First-principles data

Within LDA, CuSiS2Se (C2/m) is found to have a computed band gap of 0.00 eV. Within HSE06, GaAlSe$_{2}$ (I4/mcm, #140) is found to have a computed band gap of 0.61 eV. Li$_{2}$HgSnS$_{2}$Se$_{2}$ (Fmm2, #42) was studied in HSE06, where its computed band gap equals 1.95 eV. Within GW (G₀W₀@r2SCAN), SrLaAlO$_{4}$ (I4mm, #107) is found to have a computed band gap of 5.00 eV. Within rSCAN, TlAlW$_{2}$O$_{8}$ (P$\bar{3}$m1, #164) is found to have a computed band gap of 5.15 eV. Within r2SCAN, Cu$_{9}$Hg$_{2}$Ge (P4/mmm, #123) is found to have a computed band gap of 0.00 eV. Within rev-vdW-DF2, CH$_{4}$N$_{2}$S (P4/nmm, #129) is found to have a computed band gap of 3.92 eV. Within HSE06, TiRu6Si5 (Cmmm) (+0.5% uniaxial strain along [010]) is found to have a computed band gap of 0.00 eV. In$_{4}$Al$_{2}$N$_{5}$Sb (P3m1, #156) was studied in HSE06, where its computed band gap equals 0.00 eV. Mo$_{4}$Cu$_{3}$ (Fmmm, #69) was studied in PBEsol, where its computed band gap equals 0.00 eV. Within rSCAN, KYO$_{2}$ (P6$_{3}$/mmc, #194) (at 10 GPa) is found to have a computed band gap of 4.73 eV. Within PBEsol, PdNi3 (Imm2) (spins alternating (100) planes) is found to have a computed band gap of 0.00 eV. Pt$_{2}$Au (Fd$\bar{3}$m, #227) was studied in HSE06, where its computed band gap equals 0.00 eV. V$_{10}$MnCuSi$_{4}$ (I$\bar{4}$2m, #121) (at 10 GPa) was studied in BEEF-vdW, where its computed band gap equals 0.00 eV. Within HSE06, cubic antiperovskite Ca$_{3}$SnO (uniaxial [111] strain of -0.75%) (remark: doubtful) is found to have a computed band gap of 0.44 eV. Within optPBE-vdW, Cu2HgSiS2TeSe (P1) (-4.5% biaxial strain in the (001) plane) is found to have a computed band gap of 0.42 eV.